Calculated properties

We ran hybrid DFT (HSE06) on triclinic C₃H₁₂N₁₂O₂ (space group P1̄) and found that its theoretical least direct gap is 4.49 eV and its theoretical band gap with spin-orbit coupling is 4.45 eV.
When monoclinic CrOF (space group P2₁/m) is calculated with r2SCAN+U shifted to the HSE06 gap, the refractive index at long wavelengths is 1.86, the electronic permittivity is 3.45, the refractive index at 589 nm is 1.90, the birefringence at long wavelengths is 0.044, the birefringence at 589 nm is 0.039 and the Abbe number is 25.